Computed values

r²SCAN+rVV10 run on TiN(100) (clean surface), Mo(CO)6 adsorbed on a full inhibitor layer of diethyl sulfide (bound by Et2S → C2H5S* + C2H5*; 2.2 per nm²), less one molecule per cell,, A = 1.78 nm² per cell (remark: not checked against measurements; the inhibitors move aside, over an unknown barrier) finished: molecular adsorption energy (negative if bound) = -1.23 eV
ωB97M-V//r²SCAN+rVV10 run on amorphous SiO2 surface with an OH density of 4.1 nm⁻², reaction O-[C3H9Si]* + Ir(MeCp)(chd) → O-Ir(chd)* + [C3H9Si]MeCp (Ir(MeCp)(chd) = (1,3-cyclohexadiene)(methylcyclopentadienyl)iridium) at a full inhibitor layer of (dimethylamino)trimethylsilane (bound by SiMe3(NMe2) + H* → SiC3H9* + C2H7N; 2.8 per nm²), less one molecule per cell,, A = 1.45 nm² per cell (remark: not checked against measurements; from a constrained structure, not a true saddle; one patch of a glass that a learned potential made; the slab has a lower form) finished: transition-state energy (relative to the separated reactants) = 2.71 eV, activation barrier (from the adsorbed state) = 3.52 eV